DFT results

r2SCAN+rVV10 run on hydroxylated β-Ga2O3(010), with 5.8 terminal OH and 5.8 bridging OH per nm², after adsorbing 2.9 HCl per nm², 1.37 nm² cell (remark: from a provisional projection) finished: Cl-Ga ICOHP (avg.), added Cl attached to 1 Ga = -5.68 eV, mean BO(Cl–Ga) by ICOBI, added Cl bonded to 1 Ga = 0.68
transition-state theory on HSE06-D3(BJ)//r2SCAN+rVV10 run on amorphous HfO2 with 6.7 OH per 100 Å² of surface, trichloro(cyclopentadienyl)hafnium adsorbed on a full inhibitor layer of bis(dimethylamino)dimethylsilane (bound by SiMe2(NMe2)2 + H* → SiC4H12N* + C2H7N; 1.7 per nm²), 1.19 nm² supercell, gas pressure 10 Pa (remark: not checked against measurements; one patch of a glass that a learned potential made; with estimated vibrations) finished: log10 of the equilibrium fractional coverage by the intact molecule at 250 °C, ignoring reactions = -7.6
r²SCAN run on polar orthorhombic (Pca21) ZrO2 with La on 6.25% of the cation sites and compensating vacancies on 1.56% of the O sites, (001) film at -3% biaxial strain, one quasi-random Zr30La2O63 cell, single domain, axis 1 the long one and 3 along the polarization as counted from fluorite (remark: not checked against measurements) finished: elastic constant C44 = 83 GPa, elastic constant C55 = 87 GPa, elastic constant C66 = 127 GPa
PBE0-D3(BJ)//ωB97X-D3(BJ) run on the gas-phase addition MoO2F2 + HCl → MoO(OH)ClF2 (remark: not checked against measurements; part of the path wasn't followed, so the barrier may be higher) finished: activation enthalpy ΔH‡ at 298 K for the singlet pathway from isolated reactants = 42.8 kJ/mol